First-principles data

Co-Mn-Sn compound Co2MnSn [No. 225], (210)-oriented surface | DFT (r2SCAN) | surface energy σ 1.9 J/m²
Ag3CuIr4O32S8 [No. 12] | hybrid DFT (HSE06) | formation energy from the elements -1.0 eV per atom
Li5Zn2Ge2 (lithium zinc germanide) [No. 164] | DFT (r2SCAN) | magnetization M 0.0 Bohr magnetons per atom
Li-Pd-Bi compound LiPdBi [No. 216], (331)-oriented surface | DFT (r2SCAN) | surface energy σ 0.7 J/m²
Ti3Si (titanium silicide) [No. 194] | DFT (r2SCAN) | formation energy from the elements -0.5 eV per atom
Ni-Cu-Zn compound Ni3Cu4Zn [No. 12], (31-1)-oriented surface | DFT (r2SCAN) | WF 4.9 eV
BTa4Te8 [No. 55], P interstitial | r2SCAN+rVV10 | binding energy of a single interstitial P atom -0.62 eV | ΔV on adding one P atom 60.0 Å³ | ΔM_tot of the cell on adding one P atom 0.00 μ_B
PdHf7Zr8O32 (palladium hafnium zirconium oxide) [No. 1] | DFT (r2SCAN) | shear modulus 102 GPa | modulus of elasticity in tension 261 GPa
Li2Mn3I8 (lithium manganese iodide) [No. 166] | r2SCAN+rVV10 | mass density 4.59 g/cm^3 | E_hull (compound itself excluded from the hull) 52 meV/atom | cohesive energy 2.87 eV per atom
Mg-Ag compound Mg3Ag2 [No. 139], (001)-oriented surface | RPBE (remark: on (001), next to Mg) | DFT-RPBE H2 dissociation barrier starting from the gas-phase molecule 1.18 eV | DFT-RPBE transition state energy for dissociative chemisorption of H2 1.18 eV | DFT-RPBE energy of side-by-side H2 dissociation products 0.18 eV
Ta-V-W compound TaVW [No. 129] | DFT (r2SCAN) | shear modulus 50 GPa | modulus of elasticity in tension 139 GPa
AgHg2GaS4 (silver mercury gallium sulfide) [No. 121] | r2SCAN+rVV10 | lowest energy change on exchanging the positions of two dissimilar atoms 0.21 eV
Ca-Zn-Ga compound Ca3Zn2Ga [No. 15] | DFT (r2SCAN) | shear modulus 19 GPa | modulus of elasticity in tension 48 GPa
Li-Mg-Ag compound LiMg2Ag2 [No. 139], (001)-oriented surface | DFT (r2SCAN) | surface energy σ 0.8 J/m²
Sb2O2S [Pnnm] | hybrid DFT (HSE06) | computed band gap 1.3 eV
NbSi [Cmcm] | DFT (r2SCAN) | mass density 6.55 g/cm^3 | E_hull (compound itself excluded from the hull) 41 meV/atom | cohesive energy 6.16 eV per atom | electronic DOS g(E_F) 0.51 per eV per atom
B2 TiZn [No. 221] | DFT (r2SCAN) | shear modulus 60 GPa | modulus of elasticity in tension 155 GPa
SrV2O5 (strontium vanadium oxide) [No. 59], (031)-oriented surface | DFT (r2SCAN) | surface energy σ 1.0 J/m²
LaAl11 [I41/amd] | DFT (r2SCAN) | formation energy from the elements -0.1 eV per atom
HfZrO (hafnium zirconium oxide) [No. 14], (100)-oriented surface | DFT (r2SCAN) | surface energy σ 1.9 J/m²
As3GePd4(11-1) surface [No. 6] | DFT (r2SCAN) | surface energy σ 0.8 J/m²
RbSb2Se4 [No. 2] | hybrid DFT (HSE06) | computed minimum direct energy gap 1.98 eV | computed E_g (with SOC) 1.57 eV
LaY7O12 [C2/c] | r2SCAN+rVV10 | formation energy from the elements -3.9 eV per atom
WC-type CCr(30-31) surface, non-spin-polarized | DFT (r2SCAN) | surface energy σ 3.3 J/m²